Simulation summary

interstitial C near the interface of SiO2 on 4H-SiC(1-100) (1.1 Å into the amorphous SiO2 from interface 1, bonded to 1 C + 1 O at charge +2, bonded to 1 O + 2 Si at charge -2) was studied in HISS (remark: one site in one model; includes a wider rearrangement of the stack; its rebonding leaves an atom further out short of a bond; the defect moves or rebonds away from this site; its depth differs with its charge; the same calculation in HSE06 missed its lab check), where its U_eff (q = +1) equals 0.77 eV and its U_eff (q = 0) equals 0.81 eV.